DFT results

PBEsol gives a neutral missing Mo atom in MoWN2 [No. 187] (calculated in a cell of 32 atoms) an average DOS within approximately ±0.4 eV of the Fermi level of 0.478 states/eV per atom.
PBE predicts that InAlNSb [No. 156] has an average DOS within approximately ±0.4 eV of the Fermi level of 0.228 states/eV per atom.
PBEsol predicts that HfW2TiO8 [No. 65] has an average DOS within approximately ±0.4 eV of the Fermi level of 0.410 states/eV per atom.
PBE gives Nb4CoSi [No. 124] an average DOS within approximately ±0.4 eV of the Fermi level of 0.937 states/eV per atom.
PBEsol predicts that WSiC2 [P3m1] has an average DOS within approximately ±0.4 eV of the Fermi level of 0.386 states/eV per atom.
PBEsol gives Ni4AuCuSn2 [No. 166] an average DOS within approximately ±0.4 eV of the Fermi level of 0.551 states/eV per atom.
AM05 predicts that a neutral Se vacancy (6-fold site) in Bi2Se [P-3m1] (36-atom cell) (remark: doubtful) has an average DOS within approximately ±0.4 eV of the Fermi level of 0.413 states/eV per atom.
PBE predicts that In8PN3As4 [No. 160] has an average DOS within approximately ±0.4 eV of the Fermi level of 0.168 states/eV per atom.